- CH3C(O)O* → CH2C(O)O* + H* on Mo(111): r²SCAN+rVV10//rev-vdW-DF2 (remark: the same calculation in rev-vdW-DF2 missed its lab check) activation barrier from the adsorbed reactant 0.89 eV
- reaction Ru(acac)3* → Ru(CH3C(O)CHC(CH2)O)(acac)2* + H* on Ru(0001) precovered with 7.5 H per nm², 1.59 nm² cell, acac: acetylacetonate: r²SCAN+rVV10//rev-vdW-DF2 (remark: the same calculation in rev-vdW-DF2 missed its lab check on clean surfaces' barriers) activation barrier from the adsorbed reactant 0.07 eV, energy of the transition state less that on the clean surface, both relative to the gas 0.49 eV